compound	space group	system	method	remark	magnetic moment [Bohr magnetons per atom]
hexagonal gadolinium oxide	#164	-	EV93	-	2.80
Pd-Ni compound Pd5Ni	#155	(10-10) slab, slab thickness = 5.4 Å	DFT-HSE06	-	0.51
erbium nickel carbide (ErNiC2)	#38	-	optB86b-vdW+U	-	0.76
strontium manganese fluoride (SrMn2F6)	#162	(10-11) slab, slab thickness = 7.0 Å	DFT-PBEsol	-	1.11
Sc-Co-Al compound Sc2Co3Al	-	(10-10) surface slab, ~9 Å thick, indexed on the ordered crystal's axes, outermost Co replaced by Ni	DFT-PBEsol	-	0.05
Co-Zn compound Co3Zn	#123	(110) slab, slab thickness = 7.1 Å	DFT (LDA)	-	1.11
hafnium titanium chromium nitride (Hf2TiCrN4)	#119	(100) slab, slab thickness = 10.9 Å	WC	-	0.35
Fe-Pt-Pd compound FePt4Pd	#123	(110) slab, slab thickness = 5.8 Å	DFT-PBEsol	-	0.66
Ni-Cu compound Ni3Cu2	#166	(10-11) slab, slab thickness = 8.5 Å	DFT-PBEsol	-	0.35
NiCl2	P63mc	sheet, 3 layers	DFT-HSE06	-	0.67
Co-Pt-Ni compound CoPt2Ni2	#160	-	DFT-r2SCAN	-	0.86
tin tantalum vanadium sulfide (SnTaVS6)	#8	two-dimensional structure, thickness 1 layer	r²SCAN+D3(BJ)	-	0.22
Hf-Ta-Fe compound Hf2TaFe	#69	-	DFT-r2SCAN	-	0.23
Cs2UBr6 (cesium hexabromouranate(IV))	#225	(111) slab, slab thickness = 12.7 Å	MGGAC	-	0.22
(100)-oriented UFe2CSi surface	#63	slab thickness = 7.3 Å	DFT-PBEsol	-	0.22
rubidium lithium rhodium fluoride (RbLiRhF6)	#149	-	DFT-r2SCAN	-	0.11
ordered PuOI0.5Cl0.5	#99	-	sX-LDA	-	1.67
NbPd	-	(101) film, about 9 Å thick ({111} on the underlying cubic axes), with Mn for the outermost Nb	DFT-PBEsol	-	1.02
Co-Pt-Cu compound CoPt2Cu2	#160	(11-20) slab, slab thickness = 8.0 Å	DFT-PBEsol	-	0.45
VSnO4	I41md	(110) surface, 6.9 Å film	DFT (LDA)	-	0.09
Pt-Ni compound Pt3Ni4	#71	(010) slab, slab thickness = 3.6 Å	DFT-PBEsol	-	0.57
Rh2CoSb	I4/mmm	(100) surface, 7.9 Å film	SCAN+rVV10	-	0.60
Pt-Pd-Ni compound PtPdNi2	#166	(11-20) slab, slab thickness = 8.0 Å	WC	-	0.57
Mn-Al-Zn compound Mn4Al3Zn	#229	-	DFT-PBEsol	-	1.04
VMnAl2	F-43m	(110) surface, 4.1 Å film	HLE16	-	1.98
Mn-Au-Cd-Ag compound MnAu6CdAg	#8	-	SOGGA	-	0.47
V7Co6	-	(10-11) film, about 8 Å thick, with Ni for the outermost Co	BEEF-vdW	doubtful: the cells may differ in a second way, such as a distortion that only some of them made, so their differences needn't come from the stated change	0.28
iron telluride (Fe2Te)	#164	two-dimensional structure, thickness of 2 layers	HSE12s	-	2.01
Nb-W-Mn compound Nb5WMn4	#123	(110) slab, slab thickness = 6.5 Å	DFT-PBEsol	-	0.39
barium vanadium fluoride (BaVF6)	#148	(11-20) slab, slab thickness = 7.4 Å	DFT-r2SCAN	-	0.12
nickel silicide (Ni5Si)	#65	(010) slab, slab thickness = 15.3 Å	DFT-HSE06	-	0.45
(100)-oriented UPS surface	#129	slab thickness = 3.7 Å	PBEsol+SOC	-	0.79